Compound, Space group, Case, Theory, Remark, Result
α-cristobalite SiO2(101) with 4.9 Cl per nm², -, "butanethiol adsorbed, 1.63 nm² cell, gas at 10 Pa", transition-state theory on r2SCAN+rVV10, not checked against measurements, "log10 of the equilibrium site occupancy (fraction of sites) by the intact molecule at 250 °C, neglecting reactions -9.5"
gaseous Si(O)H, -, name: hydridooxosilicon, ωB97M-V without VV10//ωB97X-D3(BJ), -, μ_tot 3.48 D
bond scission in adsorbed NHNH to give 2 NH* on Rh(111), -, -, rev-vdW-DF2, this method missed its lab check, reaction barrier measured from the adsorbed reactant 0.78 eV; transition-state energy referenced to the vapor-phase reactant -1.23 eV
RhSi, "Pnma, orthorhombic", "diffusion of interstitial B, fastest direction: [100], at 1 bar B₂H₆ and 1 bar H₂, dilute limit, compound formation neglected", r2SCAN+rVV10 + harmonic transition-state theory on rescaled r2SCAN geometries and vibrations, "not checked against measurements; beyond the dilute limit, so only a formal value", log₁₀[Φ/(atoms m⁻¹ s⁻¹)] at 800 °C 17.6
polar orthorhombic (Pca21) ZrO2 with Ca on 3.12% of the cation sites and compensating vacancies on 1.56% of the O sites, -, "clamped to the polar phase's (001) plane at +3% biaxial strain, in its own lowest orientation, one quasi-random Zr31CaO63 cell", r2SCAN+rVV10, -, average Bader charge of Ca 1.59 e; average Bader charge of Zr 2.69 e; average Bader charge of O -1.35 e
Si-Si cleavage reaction between F⁻(aq) and the Si(SiH₃)₂F-SiH₃ cluster model of silicon, -, "3 extra explicit H2O, [etchant] = 1 M, associative pathway", PBE0-D3(BJ)/SMD//B3LYP-D4, "this method missed its lab check; no saddle was found, so a constrained structure stands in for it", "ΔG‡(TS1) vs. separated reactants (Si–F formation, 25 °C) 38.2 kJ/mol; ΔG_TS2 (Si-Si breaking, T = 25 °C, relative to the free reactants) 79.9 kJ/mol"
gas-phase reaction Ir(MeCp)(chd) → Ir(cyclo[CH2CHCHCHCHCH])(MeCp) + H, -, "chd: 1,3-cyclohexadiene", CCSD(T)//PBE0-D3(BJ), not checked against measurements, ΔH_298K of reaction 378.0 kJ/mol
WF₆ on clean In₀.₅Ga₀.₅As(110), -, "undissociated, 0.69 molecules/nm²", ωB97M-V//r2SCAN+rVV10, the same calculation in r2SCAN+rVV10 missed its lab check; the alloy is an ordered stand-in, adsorption energy E_ads (negative = exothermic) -0.67 eV
substitutional N at the O site in amorphous InGaZnO₄ quenched at 3 K/ps, -, "O site originally coordinated by Ga (1.87 Å), Zn (2.06 Å) and In (2.12 Å), EF at the CBM, referenced to ½N₂ and ½O₂", HISS, "a learned potential made the glass; not checked against measurements, and a related check on crystals missed; a single hole may be bound too weakly; one site in one model", defect formation energy E^f[X^q] for q = 0 4.59 eV
CoSi₂, "Fm3̄m, cubic", diffusion of interstitial Ta, RPBE on r2SCAN geometries, not checked against measurements, "3D migration barrier 2.80 eV; formation energy of the highest transition state for Ta migration, referenced to bulk Ta 3.04 eV"
zinc-blende InAs, F-43m, "N on As's site, neutral", PBEsol (partly with r2SCAN force constants) + T-matrix and Boltzmann transport, the same calculation in r2SCAN missed its lab check; the host's gap nearly or wholly closes in this functional, "κL at room temperature with 1 × 10¹⁷ defects/cm³ 20.8 W/(m K); kL (300 K, defect conc. 1e18 cm⁻³) 20.7 W/(m K); phonon thermal conductivity at room temperature and a defect density of 1 × 10¹⁹ cm⁻³ 19.9 W/(m K); κL at room temperature with 1 × 10²⁰ defects/cm³ 15.7 W/(m K); lattice thermal conductivity κL (300 K, 1e21 defects/cm³) 8.69 W/(m K)"
organosilicate glass (SiCOH) with CH3/Si = 2/3 (Si₂₇C₁₈O₄₅H₅₄ model), -, "reaction Si-CH3 + HBr → Si-Br + CH4 of one molecule with one Si-CH3 bond, one site picked for a low-lying TS, d(Si–C) = 1.83 Å, attacked Si bound to 3 O + 1 C, leaving C to 3 H + 1 Si, ∠Si–C–X = 110°, 110°, 113°", r2SCAN+rVV10, the glass is a bond-switching model, "zero-point correction ΔE_ZPE for the intact molecule adjacent to the bond before reaction (vs. isolated molecule and pristine glass) 0.06 eV; zero-point energy (ZPE) contribution to the transition state energy, referenced to the isolated molecule and the empty glass 0.10 eV; ZPE-corrected minus uncorrected reaction energy (relative to the free gas and the empty glass, by-product released to the gas phase) 0.07 eV"